With r²SCAN+rVV10 shifted to the HSE06 gap, we obtain for hexagonal GdErH2Br4 (P-6m2) a long-wavelength limit of the optical refractive index n∞ of 2.03, an electronic contribution to the dielectric constant of 4.13, a refractive index n (λ = 589 nm) of 2.08, a long-wavelength birefringence of 0.062, a birefringence Δn at 589 nm of 0.072 and an Abbe number of 32.

With r2SCAN meta-GGA, we obtain for tetragonal YTaO4 (I41/a) an electron DOS effective mass of 8.3 m_e, an effective conduction band density of states (300 K) of 6e+20 cm⁻³, an energy separation between the two lowest conduction bands of 0.00 eV, a valence-band hole effective mass of 2.8 m_e, a valence band DOS mass of 5.4 m_e and an effective density of states in the valence band at room temperature of 3.1e+20 cm⁻³.